{"formula": "[Ba(NO3)(H2O)8]+ (solvent: water)", "case": "capped square antiprismatic, singlet, ligand bound by 1 O; ligand, in any protonation state: nitrate", "xc": "B3LYP-D4/C-PCM with 12 explicit outer waters", "mean bond length from Ba to the ligand's O [Å]": 2.906, "mean bond length from Ba to water [Å]": 2.892, "number of hydrogen bonds donated to the outer waters": 14, "number of hydrogen bonds accepted from the outer waters": 9}